Simulation summary

Within TASK on r²SCAN geometries, W-doped α-Ga₂O₃ (R-3c) with 3.12% of the Ga sites substituted (1.3×10²¹ cm⁻³) (periodic neutral doping, host r2SCAN lattice, site symmetry 3, without spin-orbit coupling) (remark: not checked against measurements) is found to have a calculated average majority-spin in-gap impurity band energy relative to the VBM of 3.83 eV, a calculated bottom of the majority-spin impurity band in the band gap, measured from the valence band maximum of 3.79 eV, a calculated upper limit of the majority-spin band of impurity gap states above the valence-band maximum (VBM) of 3.90 eV, a fractional occupancy f of the majority-spin impurity band within the gap of 100 %, a fraction of the majority-spin in-gap impurity band localized on W of 78 % and a weight on the first coordination shell of W of the majority-spin impurity band (IB) within the bandgap of 13 %.
Within LAK on r²SCAN+rVV10 geometries, 2H-MoS2 (P63/mmc) with Br on 1% of the S sites (3.7×10²⁰ cm⁻³) (bulk layered crystal, periodic array of neutral dopants, at the undoped r2SCAN+rVV10 lattice, site symmetry m, no spin-orbit coupling) (remark: not checked against measurements; another form is close in energy, and other methods may prefer it) is found to have a calculated average majority-spin in-gap impurity band energy relative to the VBM of 0.66 eV, a calculated bottom of the majority-spin impurity band in the band gap, measured from the valence band maximum of 0.63 eV, a calculated upper limit of the majority-spin band of impurity gap states above the valence-band maximum (VBM) of 0.68 eV, a fractional occupancy f of the majority-spin impurity band within the gap of 100 %, a fraction of the majority-spin in-gap impurity band localized on Br of 10 % and a weight on the first coordination shell of Br of the majority-spin impurity band (IB) within the bandgap of 61 %.
Within r²SCAN, 4H-SiC:In (P63mc, 0.781% of C sites, [In] = 3.8×10²⁰ cm⁻³) (dopants: neutral and periodic, site: hexagonal, neighbors: 4 Si, lattice: undoped r2SCAN, site symmetry: 3m, SOC: off) (remark: not checked against measurements; another form is close in energy, and other methods may prefer it) is found to have a calculated average majority-spin in-gap impurity band energy relative to the VBM of 1.17 eV, a calculated bottom of the majority-spin impurity band in the band gap, measured from the valence band maximum of 1.00 eV, a calculated upper limit of the majority-spin band of impurity gap states above the valence-band maximum (VBM) of 1.47 eV, a fractional occupancy f of the majority-spin impurity band within the gap of 100 %, a fraction of the majority-spin in-gap impurity band localized on In of 31 % and a weight on the first coordination shell of In of the majority-spin impurity band (IB) within the bandgap of 25 %.
2H-phase MoTe₂ (P63/mmc) with 1% N-for-Te substitution (dopant concentration 2.6×10²⁰ cm⁻³) (layered bulk, periodic dopants (q = 0), undoped r2SCAN+rVV10 cell, w/o SOC) was studied in LAK on r²SCAN+rVV10 geometries (remark: not checked against measurements; the valence band edge is ill-defined), where its calculated average majority-spin in-gap impurity band energy relative to the VBM equals 0.07 eV, its calculated bottom of the majority-spin impurity band in the band gap, measured from the valence band maximum equals 0.04 eV, its calculated upper limit of the majority-spin band of impurity gap states above the valence-band maximum (VBM) equals 0.090 eV, its fractional occupancy f of the majority-spin impurity band within the gap equals 99 %, its fraction of the majority-spin in-gap impurity band localized on N equals 6 % and its weight on the first coordination shell of N of the majority-spin impurity band (IB) within the bandgap equals 14 %.
Within TASK on r²SCAN geometries, gallium-doped cubic-phase ZnS (F-43m) (Ga on 3.12% of Zn sites, 8.0×10²⁰ Ga atoms per cm³) (periodic charge-neutral doping, pristine r2SCAN lattice constants, SOC not included) (remark: not checked against measurements) is found to have a calculated average majority-spin in-gap impurity band energy relative to the VBM of 2.89 eV, a calculated bottom of the majority-spin impurity band in the band gap, measured from the valence band maximum of 2.73 eV, a calculated upper limit of the majority-spin band of impurity gap states above the valence-band maximum (VBM) of 2.93 eV, a fractional occupancy f of the majority-spin impurity band within the gap of 100 %, a fraction of the majority-spin in-gap impurity band localized on Ga of 41 % and a weight on the first coordination shell of Ga of the majority-spin impurity band (IB) within the bandgap of 47 %.
Within LAK on r²SCAN+rVV10 geometries, 2H-phase WS₂ (P63/mmc) with 1% I-for-S substitution (dopant concentration 3.7×10²⁰ cm⁻³) (layered bulk, periodic dopants (q = 0), undoped r2SCAN+rVV10 cell, w/o SOC) (remark: not checked against measurements; its carriers are neither clearly free nor bound) is found to have a calculated average majority-spin in-gap impurity band energy relative to the VBM of 1.15 eV, a calculated bottom of the majority-spin impurity band in the band gap, measured from the valence band maximum of 1.05 eV, a calculated upper limit of the majority-spin band of impurity gap states above the valence-band maximum (VBM) of 1.19 eV, a fractional occupancy f of the majority-spin impurity band within the gap of 43 %, a fraction of the majority-spin in-gap impurity band localized on I of 10 % and a weight on the first coordination shell of I of the majority-spin impurity band (IB) within the bandgap of 43 %.
Within LAK on r²SCAN geometries, zinc-doped cubic BN (space group F-43m), 3.12% B-site substitution, 2.7×10²¹ cm⁻³ (periodic charge-neutral doping, pristine r2SCAN lattice constants, SOC not included) (remark: not checked against measurements; its carriers are neither clearly free nor bound; the valence band edge is ill-defined) is found to have a calculated average majority-spin in-gap impurity band energy relative to the VBM of 0.13 eV, a calculated bottom of the majority-spin impurity band in the band gap, measured from the valence band maximum of -0.01 eV, a calculated upper limit of the majority-spin band of impurity gap states above the valence-band maximum (VBM) of 0.34 eV, a fractional occupancy f of the majority-spin impurity band within the gap of 99 %, a fraction of the majority-spin in-gap impurity band localized on Zn of 16 % and a weight on the first coordination shell of Zn of the majority-spin impurity band (IB) within the bandgap of 34 %.
Within LAK on r²SCAN geometries, GaAs (F-43m) with Pb replacing 3.12% of the Ga atoms (6.9×10²⁰ cm⁻³) (periodic charge-neutral doping, pristine r2SCAN lattice constants, SOC not included) (remark: not checked against measurements; its carriers are neither clearly free nor bound) is found to have a calculated average majority-spin in-gap impurity band energy relative to the VBM of 1.25 eV, a calculated bottom of the majority-spin impurity band in the band gap, measured from the valence band maximum of 0.78 eV, a calculated upper limit of the majority-spin band of impurity gap states above the valence-band maximum (VBM) of 1.36 eV, a fractional occupancy f of the majority-spin impurity band within the gap of 96 %, a fraction of the majority-spin in-gap impurity band localized on Pb of 27 % and a weight on the first coordination shell of Pb of the majority-spin impurity band (IB) within the bandgap of 46 %.
β-Ga₂O₃ (C2/m) containing Ta_Ga defects at 9.5×10²⁰ cm⁻³ (2.5% of all Ga sites) (ordered array of neutral impurities, 6 nearest-neighbor O, pure host's r2SCAN lattice, local symmetry C_s, spin-orbit coupling neglected) was studied in TASK on r²SCAN geometries (remark: not checked against measurements), where its calculated average majority-spin in-gap impurity band energy relative to the VBM equals 3.65 eV, its calculated bottom of the majority-spin impurity band in the band gap, measured from the valence band maximum equals 3.64 eV, its calculated upper limit of the majority-spin band of impurity gap states above the valence-band maximum (VBM) equals 3.66 eV, its fractional occupancy f of the majority-spin impurity band within the gap equals 100 %, its fraction of the majority-spin in-gap impurity band localized on Ta equals 78 % and its weight on the first coordination shell of Ta of the majority-spin impurity band (IB) within the bandgap equals 10 %.